Simulation summary

PBEsol on HSE06 geometries predicts that the mean line of the regular As atoms inside the GaAs in a stack of In0.5Ga0.5P/GaAs(001) with the In0.5Ga0.5P coherently strained to the substrate (remark: one small model of the interface; the alloy is an ordered stand-in) has a standard deviation over atoms of the initial-state As 3d shift of 0.00 eV.